DFT results

formula  space group  system  theory  remark  result  observed
rock-salt stannous telluride  -  -  rev-vdW-DF2  -  density 6.31 g/cm3; formation energy ΔEcp relative to the most competing phases -62 meV/atom; N(EF) 0.00 per eV per atom  density 6.45 g/cm³ (cubic)
Lu6 O12 W1  R-3  -  r²SCAN  -  volume per atom 12.8 Å³ per atom  -
Ag2 Bi1 Se4 Y1  R-3m  -  HSE06  -  calculated Eg 1.10 eV  -
La1 O4 Pa1  I4_1/amd  -  HSE06  -  calculated Eg 4.56 eV  -
Bi1 Cs3 Pd1 Sn3  P2_1/m  -  PBE  -  net magnetic moment μ 0.00 Bohr magnetons per atom  -
Ca1 Co2 O6 Y1  Imm2  -  r²SCAN  -  net magnetic moment μ 0.10 Bohr magnetons per atom  -
I6 Nb1 V1  P-31m  -  r²SCAN+rVV10  the magnetic order is undecided  net magnetic moment μ 0.00 Bohr magnetons per atom  -
CaTiGeO5  C2/c  -  r²SCAN  -  volume per atom 12.1 Å³ per atom  -
B1 Co1 Nb1  Pnma  treated as non-magnetic  r²SCAN  -  incompressibility 280 GPa  -
Gd2 Li1 O6 Sb1  P2_1/c  -  PBE  -  net magnetic moment μ 0.00 Bohr magnetons per atom  -
F6 Fe2 Pb1  C2/c  -  r²SCAN+U  -  E_f -2.51 eV atom⁻¹  -
demicheleite-(Cl) (bismuth thiochloride)  Pnma  -  DD-RSH-CAM with spin-orbit coupling  -  calculated lowest direct band-to-band transition energy minus band gap in DD-RSH-CAM 0.10 eV  -
Bi1 Cl2 Lu1 O2  P4mm  -  HSE06  -  calculated Eg^dir 4.13 eV  -
Cl1 O1 Rb3  Pnma  -  PBE  -  volume per atom 32.8 Å³ per atom  -
O4 Pb1 Ra2  I4/mmm  -  r²SCAN  -  net magnetic moment μ 0.00 Bohr magnetons per atom  -
Ba2 Ga1 H1 Sn3  P3m1  -  r²SCAN  -  density 5.68 g/cm3; formation energy ΔEcp relative to the most competing phases 9 meV/atom  -
barium silicide (BaSi2)  I4_1/amd  treated as non-magnetic  r²SCAN  -  density 4.15 g/cm3; cohesive energy Ec 4.18 eV atom⁻¹; N(EF) 0.32 per eV per atom  BaSi2 (orthorhombic BaSi2 type, Pnma): density 3.68 g/cm³
Cu2 O5 Pb1 Sc2  P2_1/m  -  r²SCAN+rVV10  -  density 5.87 g/cm3; formation energy ΔEcp relative to the most competing phases 52 meV/atom; cohesive energy Ec 5.72 eV atom⁻¹  -
O6 Sn2 Th1  C2/m  -  r²SCANh  -  E_f -2.57 eV atom⁻¹  -
Eu1 Os2 P2  I4/mmm  -  r²SCAN  -  G 60.1 GPa; Young's modulus E 149 GPa  -
Ca1 Co3 O12 V4  R-3  -  r²SCAN+U  the magnetic order is undecided  largest atomic magnetic moment 2.54 μ_B; μ0M 0.41 T; lowest energy among non-FM spin configurations, referenced to FM -6 meV per magnetic atom  -
Ni1 O8 Sr4 Ta1  Cmcm  -  r²SCAN+U  the magnetic order is undecided  net magnetic moment μ 0.07 Bohr magnetons per atom  -
rosiaite-type lead metaantimonate  -  -  r²SCANh  -  net magnetic moment μ 0.00 Bohr magnetons per atom  -
H6 Ni1 O6 V1  P1  -  r²SCAN+U+rVV10  -  density 3.53 g/cm3; formation energy ΔEcp relative to the most competing phases 28 meV/atom  -